compound	case	method	remark	reaction barrier from the adsorbed state [eV]	apparent activation energy relative to the separated reactants [eV]
amorphous SiO2 with 4.1 OH per 100 Å² of surface	reaction O-H* + SiH3Me → O-SiH2Me* + H2 (SiH3Me = methylsilane), 1.45 nm² supercell	ωB97M-V//r²SCAN+rVV10	r2SCAN+rVV10 missed its lab check on barriers; one patch of a glass that a learned potential made; the slab has a lower form	1.78	1.25